{"compound": "SrAl2O4", "space_group": "P2_1/m", "method": "HSE06", "remark": "doubtful", "mh* (harmonic average over directions) [m0]": 1.004}
{"compound": "Y4Te5Se3", "space_group": "Fmm2", "method": "optPBE-vdW", "volume per atom [A^3/atom]": 27}